Computed values

AlMe2(OiPr) adsorbed on Si0.5Ge0.5(100), with OH on each dimer's Si and H on its Ge, on alternate sides of the row, molecularly adsorbed at 0.82 per nm²
functional: r2SCAN+rVV10
remark: one random arrangement of the alloy; at best metastable, as a reacted form is lower in r2SCAN+rVV10
shortest Al(adsorbate)-O(surface) bond length: 1.80 Å
shortest O(adsorbate)-Si(surface) bond length: 1.79 Å
largest change in Al-O bond length on adsorption: 0.195 Å
largest change in C-O bond length on adsorption: 0.051 Å
largest change in Al-C bond length on adsorption: 0.018 Å

OH-terminated amorphous SiO2 (4.1 OH nm⁻²), Mo(CO)6 adsorbed on a full inhibitor layer of bis(dimethylamino)dimethylsilane (bound by SiMe2(NMe2)2 + H* → SiC4H12N* + C2H7N; 2.1 per nm²), less one molecule per cell,, surface cell area 1.45 nm²
functional: transition-state theory on optB88-vdW//r2SCAN+rVV10
remark: not checked against measurements; one patch of a glass that a learned potential made; the reference layer relaxed to a lower form; the slab has a lower form; with estimated vibrations
Arrhenius E_a for molecular desorption at 250 °C: 0.70 eV
log10 k_des (k_des in s⁻¹) for desorption of the intact molecule at 150 °C: 8.1
log10 k_des (k_des in s⁻¹) for desorption of the intact molecule at 250 °C: 9.7
log10 k_des (k_des in s⁻¹) for desorption of the intact molecule at 350 °C: 10.8

amorphous Si3N4 with 4.3 NH2 and 4.3 NH per 100 Å² of surface, reaction [C2H3O2]* + RuCpEt(CO)2 → [C2H3O2]Ru(C5H5)Et(CO)* + CO (RuCpEt(CO)2 = dicarbonyl(cyclopentadienyl)(ethyl)ruthenium) at a full inhibitor layer of acetic acid (bound by AcOH + NH2* → C2H3O2* + NH3; 4.3 per nm²), less one molecule per cell,, 10 Pa gas pressure, 1.16 nm² cell
functional: transition-state theory on r2SCAN+rVV10
remark: not checked against measurements; an unconfirmed saddle; its edge-sharing tetrahedra may be unusually reactive; one patch of a glass that a learned potential made; the slab has a lower form; with estimated vibrations
log10 of the first-order pre-exponential factor for reaction of the adsorbed species in s⁻¹ at 250 °C: 11.1
log10[k(250 °C)/s⁻¹] for the adsorbed precursor state reacting: -13.5

InGaZnO4 (amorphous, low density, 5.53 g/cm³), O atom (neighbours Ga at 1.85 Å (which has 4 O), Ga at 1.88 Å (4 O), Ga at 1.93 Å (4 O)), non-defective cell, melt-quench realization 3, spectrum broadened by 1 eV, photon energies calibrated using the experimental ZnO peak
functional: r2SCAN with a full core hole
remark: such values missed their lab check; a learned potential made the glass
leading-edge position of the O K-edge XAS at σ_abs = 0.25 Mb: 532.60 eV
centroid energy of the O K-edge absorption spectrum between 528 and 548 eV: 538.91 eV
photon energy of the 1st of 2 absorption maxima at the oxygen K edge: 534.0 eV
energy of the 2nd of 2 peaks in the O K-edge XANES: 539.2 eV

gas-phase reaction Mo(C2Me2)(CO)5 → Mo(CO)5 + butyne, C2Me2: 2-butyne, butyne: 2-butyne
functional: r2SCAN-D4//PBE0-D3(BJ)
remark: this method missed its lab check
bond strength as the dissociation enthalpy at T = 298 K: 108.8 kJ mol⁻¹

Pca2₁ HfO2 with 12.5% Nb on cation sites and 6.25% N on anion sites, cell and ions relaxed to zero stress, single Hf28Nb4O60N4 SQS cell, single-domain state, 1 along the long axis, 3 along P measured from the fluorite phase
functional: PBEsol
remark: not checked against measurements
d33: -1.2 pm/V
d31: -3.4 pm/V
d32: -1.9 pm/V
d15: -4.0 pm/V
d24: 8.0 pm/V
d33,f of a substrate-clamped film along the c axis: -2.86 pm/V

extra Mg atom in amorphous hydrogenated SiC (SiC:H) containing 42% H, q = +2, midgap Fermi level, mean over the most stable site in each supercell
functional: HSE06 on r2SCAN geometries
remark: not checked against measurements; the glass is a bond-switching model
dissolution energy with respect to a free Mg atom: 1.31 eV

bare (111)-oriented rhodium surface, W atom (in C5O5W; bonded to 5 C and O, and to 3 Rh of the surface) of the adsorbed product of the step W(CO)5* → W(CO)4* + CO* (earlier: W(CO)6 dissociates at its bond to CO), at a coverage of 1.01/nm²
functional: PBEsol ΔSCF on r2SCAN+rVV10 geometries
remark: its lab check passed, but had no case like this; its calibration, in a metal, may not carry over; the product may have lower forms; less sure for a transition metal in a compound
W 4f7/2 BE (vs. E_F, one-point calibration to experiment): 31.16 eV

isolated slab with 8 metal-atom layers built from bulk P21/c ZrO2 in the (-111) orientation, 4 H2O adsorbed on each surface per 44 Å² cell
functional: r2SCAN+rVV10
remark: the same calculation in HSE06 missed its lab check; some molecules are loosely bound and turn easily; sensitive to the arrangement of H; the k-mesh can miss a band edge
bulk-based ionization potential (IP) of the surface with higher E_vac: 5.64 eV
depth of the bulk valence band maximum below the lower of the two surface vacuum levels: 5.58 eV

C [Fd-3m], Sn on C's site at the intrinsic stacking fault on (111), charge 0
functional: HSE06 on r2SCAN geometries (VASP)
remark: not checked against measurements
segregation energy at the site closest to the fault plane (negative = bound): -0.833 eV

AuAl2 (gold dialuminide) [Fm-3m, cubic], point defect N_i, NH3 and H2 partial pressures of 1 bar each, compound formation neglected
functional: r2SCAN
remark: not checked against measurements
log10 of the nitrogen solubility (atoms per host atom) at 100 °C: -25.4
log10 of the nitrogen solubility (atoms per host atom) at 400 °C: -13.1
log10 of the nitrogen solubility (atoms per host atom) at 800 °C: -7.1

gas-phase ion-pair formation e⁻ + GeH3(vinyl) → GeH2(vinyl)⁺ + H⁻ + e⁻
functional: CCSD(T)//ωB97X-D3(BJ)
remark: not checked against measurements
thermochemical onset at 0 K: 9.99 eV

the aqueous cleavage of the Si-N bond of Si(NH2)3-NHSiF3 (a cluster model of silicon nitride) by HF, 3 further explicit waters, etchant at 1 mol/L, associative path
functional: PBE0-D3(BJ)/SMD//B3LYP-D4
remark: this method missed its lab check
ΔG_RC relative to isolated reactants (T = 25 °C): 1.4 kJ mol⁻¹
ΔG of TS1 for Si-F bond formation at 25 °C with respect to the separate reactants: 20.4 kJ mol⁻¹
Gibbs free energy of the first intermediate (adduct) relative to the separated reactants at 25 °C: -53.6 kJ mol⁻¹
ΔG of the second intermediate vs. separated reactants (adduct, 25 °C): -18.7 kJ mol⁻¹
relative Gibbs energy of TS3 at 25 °C (Si-O bond formation and H transfer, separated reactants = 0): 34.3 kJ mol⁻¹
relative Gibbs energy of intermediate 3 (adduct, 25 °C, separated reactants = 0): -57.4 kJ mol⁻¹

gaseous NbF4Cl, name: chlorotetrafluoroniobium
functional: binary-encounter-Bethe (BEB) theory on Hartree-Fock orbitals with an ωB97M-V threshold
remark: not checked against measurements; Hartree-Fock's electronic state may differ from DFT's
electron-impact ionisation rate coefficient for Maxwellian electrons at kT = 2 eV: 3.2e-17 m³/s
electron-impact ionisation rate coefficient for Maxwellian electrons at kT = 3 eV: 4.7e-16 m³/s
electron-impact ionisation rate coefficient for Maxwellian electrons at kT = 5 eV: 5.1e-15 m³/s
electron-impact ionisation rate coefficient for Maxwellian electrons at kT = 10 eV: 4e-14 m³/s

single Mo_Si defect 1.5 Å beneath the Si-terminated IrSi(011) surface, c > a > b cell setting
functional: rev-vdW-DF2
remark: a whole plane shifted sideways, so it may depend on the slab's size
Mo z-coordinate relative to the top atoms of the clean slab (positive towards vacuum): -1.58 Å
shift of Mo from its lattice site: 0.44 Å
nearest-neighbor Mo–Ir distance: 2.44 Å
nearest-neighbor Mo–Si distance: 2.72 Å
Mo Bader charge: 1.03 e
Δr_max (host atoms): 0.49 Å

ion-pair production in the gas phase (e + SiF(NH3) → Si(NH3)⁺ + F⁻ + e)
functional: ωB97M-V//ωB97X-D3(BJ)
remark: not checked against measurements
thermochemical onset at 0 K: 8.90 eV

layer of atomic O on the Si-terminated NbSi2(10-12) surface, 4.9 × 10¹⁴ O atoms/cm²
functional: RPBE on rescaled rev-vdW-DF2 geometries
remark: the same calculation in rev-vdW-DF2 missed its lab check on pure metals
mean adsorption energy per O atom (O taken from gaseous H2O minus H2, negative if exothermic): -1.00 eV

bixbyite In2O3 [Ia-3], Rh on In's site, in its lowest form at each charge
functional: HSE06
remark: the supercell may bias an open shell's anisotropy; not checked against measurements
lower bound over defect orientations of the formation energy change per unit tensile biaxial strain in the (001) plane, charge +1, Fermi level at VBM: 67 meV/%
largest (most positive) strain derivative of the formation energy among defect orientations, (001) biaxial tension, charge state +1, Fermi level at the valence band maximum: 87 meV/%
strain sensitivity of the defect formation energy under [110] uniaxial tensile stress, signed minimum over orientations (q = +1, Fermi level at VBM): 16 meV/%
upper limit over orientations of the formation energy vs. tensile strain slope, uniaxial stress along [110], charge +1, Fermi energy at the valence band edge: 40 meV/%

the reaction Al(CH3)2Cl* → Al(CH3)2* + Cl* on Al-terminated γ-TiAl(110) precovered with 8.8 Cl per nm², 1.37 nm² cell
functional: harmonic transition-state theory on rev-vdW-DF2
remark: this method missed its lab check on clean surfaces' barriers; the barrier may be far too high, as the path may not begin at the reactant's lowest pose; the surface itself rearranges; counts from the reactant's rearranged layer; the search may have missed a lower arrangement of the layer; may include a further rebuilding of the surface; the layer is metastable; getting through the layer probably has a higher barrier; may be too fast, as any rise to the separated fragments isn't counted
log10 of the unblocked reaction probability per gas-surface encounter at 300 °C (no blocking by the layer): -14.1

ferroelectric Pca2_1 Hf0.5Zr0.5O2(001) film sandwiched between Rh(111) electrodes under short-circuit conditions, monodomain ordered-alloy ferroelectric 8 cation layers thick, fcc Rh constrained to its in-plane lattice, abrupt interfaces, polarization with respect to Fm-3m fluorite
functional: TASK on r2SCAN+rVV10 geometries
remark: not checked against measurements; the electrode is strained by up to 5.4%
out-of-plane electric field in the film (negative when opposite to the polarization): 1.8 MV/cm

SiC (carborundum) [P63mc, hexagonal], cleavage along the (10-11) plane, 4H polytype, cleaved between atomic layers 0.48 Å apart, giving one Si-terminated and one C-terminated surface
functional: HSE06 on r2SCAN geometries
remark: not checked against measurements; may depend on the slab's thickness
relaxed work of separation W_sep in the 1×1 surface cell (both surfaces combined): 6.74 J m-2

the reaction SiBr2Cl* → SiBrCl* + Br* on Si-terminated Mo3Si(110)
functional: RPBE//rev-vdW-DF2
remark: not checked against measurements
reaction energy with each species adsorbed separately: 0.00 eV

ZrN (zirconium(III) nitride) [Fm-3m, cubic], V_N–Cl complex, Cl with 6 Zr and 12 N neighbors, incl. vacancy formation, μ_Cl from HCl with H2 released, μ_N from pure N
functional: RPBE on rescaled r2SCAN geometries
remark: not checked against measurements
dissolution energy neglecting zero-point vibrations: 4.93 eV
solution energy with zero-point vibrational energy (ZPVE) evaluated at the r2SCAN level: 4.95 eV

amorphous phase of In-Ga-Zn-O with 1:3:6 cation stoichiometry, Zn atom (bonded to 4 O; 2.89 Å from the defect) at an O vacancy holding one H (charge -1; as H on metal; the missing O was bonded to 1 Ga and 3 Zn; nearest metals Zn at 1.4 Å, Zn at 1.4 Å, Zn at 1.6 Å, Zn at 3.4 Å and Zn at 3.4 Å)
functional: LAK on r2SCAN geometries
remark: such values missed their lab check; a learned potential made the glass; metals trap two of the electrons, and in HSE06 such forms are almost never as stable as charge +1; the sign means little, as η is near 1
⁶⁷Zn quadrupolar coupling constant C_Q: 35.9 MHz